Simulation summary

the aqueous cleavage of the Si-O bond of SiH(SiH3)2-OH (a cluster model of silicon) by HF2⁻, 3 further explicit waters, etchant at 1 mol/L, associative path
functional: ωB97M-V/C-PCM//B3LYP-D4
remark: this method missed its lab check; the change with temperature is unreliable
log10(k_Eyring/s⁻¹) per bond at 80 °C with 1 mol/L etchant: 3.5

Al3Lu in No. 221, vacancy on the Al sublattice
functional: r²SCAN + dilute-defect thermodynamics with r²SCAN vibrations
remark: this method missed its lab check on diffusion in compounds
log10 of the equilibrium defect site fraction (per lattice site) at 400 °C, on-stoichiometry: -9.7
log10 of the equilibrium defect site fraction (per lattice site) at 400 °C, 0.2 at.% Al excess: -12.0
log10 of the equilibrium defect site fraction (per lattice site) at 400 °C, 0.2 at.% Lu excess: -6.7

P_Sc at the Al3Sc(111)/α-quartz SiO2(0001) coincidence interface with O-terminated SiO2, 0.87 nm² of interface per solute atom, surface cell ratio 3:4, relative rotation 30°, residual SiO2 strain 1.7% / 1.7%
functional: DFT-PBEsol
remark: not checked against measurements; an idealized interface, with no sites tried inside the SiO2; the partner has distorted; a lower structure may exist; the solute relaxes over 1 Å off that site
E_seg,min (from a substitutional site in bulk Al3Sc, negative if bound): -2.88 eV

α-Al2O3(0001), hydroxylated, 15.3 bridging OH groups/nm², reaction O-H* + AlCl3 → O-AlCl2* + HCl (first ligand exchange), cell cross-section 1.37 nm² parallel to the surface
functional: r²SCAN+rVV10
remark: this method missed its lab check on barriers
barrier height referenced to the adsorbed state: 1.12 eV
transition-state energy relative to the separated reactants: -1.86 eV
reverse activation barrier measured from the adsorbed final state: 0.30 eV
overall energy barrier including desorption (largest rise from any state to a later one): 1.38 eV

gaseous MgCp(NMe2)
functional: PBE0-D3(BJ)
shortest centre–ligand Mg–C bond length: 2.308 Å
r_max(Mg–C), central atom to ligand: 2.311 Å
interatomic distance between the central magnesium atom and the nitrogen atom of the ligand: 1.897 Å
q_IAO of the central Mg: 1.69 e
Bader charge of the central Mg atom: 1.69 e

t-HfO2:Mn (P42/nmc) with 6.25% Mn on the cation sublattice and 3.12% charge-compensating V_O on the O sublattice, fully relaxed, single Hf30Mn2O62 SQS
functional: DFT-r2SCAN
remark: the same calculation in r2SCAN+rVV10 missed its lab check; the tetragonal cell is distorted, and is tetragonal only on average
energy relative to the polar o-phase (Pca2_1): 17.8 meV per formula unit

bare Ru(0001) surface, reaction RuO4 → RuO3* + O* at a full inhibitor layer of thiophene (bound by thiophene → C4H4S*; 2.5 per nm²), less one molecule per cell,, surface cell area 1.57 nm², p = 10 Pa
functional: transition-state theory on r²SCAN+rVV10
remark: not checked against measurements; an unconfirmed saddle; other bonds change too; with estimated vibrations
log₁₀ of the net reaction rate per surface site (s⁻¹) at 150 °C, side reactions ignored: 4.3
log₁₀ of the net reaction rate per surface site (s⁻¹) at 250 °C, side reactions ignored: 4.3
log₁₀ of the net reaction rate per surface site (s⁻¹) at 350 °C, side reactions ignored: 4.2

bare Mo(110) surface, MoO2Cl2 adsorbed on a full inhibitor layer of (dimethylamino)trimethylsilane (bound by SiMe3(NMe2) → SiC5H14N* + ½ H2; 2.0 per nm²), less one molecule per cell,, cell footprint 1.54 nm²
functional: r²SCAN+rVV10
d_min(O_molecule–Mo_surface): 2.10 Å
minimum adsorbate–surface Mo–Mo distance: 2.47 Å
Δz of the precursor's Mo from the undisturbed layer's top heavy atom, positive above it: -2.9 Å
net Bader charge of the adsorbed molecule: -2.63 e

gaseous ZrCl4(C2H4), name: tetrachloro(ethylene)zirconium
functional: ωB97M-V without VV10//ωB97X-D3(BJ)
dipole moment: 3.13 D

wurtzite CoO(0001) with 5.7 bridging OH per nm² (a model of native cobalt oxide), reaction OH* + aniline → NHPh* + H2O, cell footprint 1.40 nm²
functional: r²SCAN+rVV10
dTS(H–O) of the bond formed in the reaction: 1.11 Å
dTS(Co–N) of the bond formed in the reaction: 2.00 Å
N–H separation at the saddle point for the bond that breaks: 1.44 Å
Co-O interatomic distance at the TS geometry (shorter of two bonds broken in the reaction): 2.00 Å
longer of the two scissile Co–O bond lengths in the TS geometry: 3.33 Å
lower bound on the magnitude of the imaginary vibrational frequency at the transition state: 125 cm-1

Ti single atom + V_S(top) in free-standing 1H-WS2 monolayer, adsorption site on approach from below
functional: r²SCAN+rVV10
electrons lost by Ti according to Bader charge analysis: 1.27 e
Hirshfeld spin population of Ti, N↑ − N↓: 1.88 Bohr magnetons
spin moment of the whole cell (N↑ − N↓): 2 Bohr magnetons
minimum Ti–S distance: 2.34 Å
minimum Ti–W distance: 3.06 Å

*W(C2H5)Cl4 → *W(C2H4)Cl4 + *H over W(110)
functional: rev-vdW-DF2
C-H bond length in the transition state (breaking bond): 1.51 Å
imaginary frequency of the transition state (magnitude, rigid slab): 1053 cm-1
Q_ads^TS (Bader, net): -1.79 e
ZPE correction to the forward barrier: -0.23 eV

the gas-phase dissociative ionization e⁻ + GeH3(OiPr) → GeH2(OiPr) + H⁺ + 2 e⁻
functional: ωB97M-V//ωB97X-D3(BJ)
remark: not checked against measurements
0 K thermochemical threshold energy: 16.90 eV

YF3(010) surface, reaction Y(hfac)3* → Y vacancy + Y(hfac)3(g) at a top Y atom (originally bonded to 8 F), simulation cell with a 1.66 nm² cross-section parallel to the surface
functional: ωB97M-V//r²SCAN+rVV10
remark: not checked against measurements; a state may be metastable; crowded by its periodic images
etch product desorption energy: 3.90 eV

Cl substituting for Ru at the Σ3 (111)[1-10] symmetric tilt grain boundary in CsCl-type RuAl, 1.62 solute atoms/nm²
functional: RPBE
remark: not checked against measurements
ΔE_seg, most stable site, referenced to the like site in bulk RuAl (negative for binding): -0.88 eV

Hf0.5Zr0.5O2, tetragonal, S.G. P42/nmc, cation sites 3.12% Al and 3.12% Ta, fully relaxed, single Hf15Zr15AlTaO64 SQS
functional: DFT-HSE06
remark: not checked against measurements; the tetragonal cell is distorted, and is tetragonal only on average; the cell is held, and may deform if free
⟨ε∞⟩: 4.55